Simulation summary

- orthorhombic MoIr2 [#62]: r²SCAN heat of formation -0.4 eV/atom
- ZnInGaTe4 [I-4]: r2SCAN, harmonic one-dimensional root-mean-square displacement of indium at 298 K from r2SCAN 0.1207 angstrom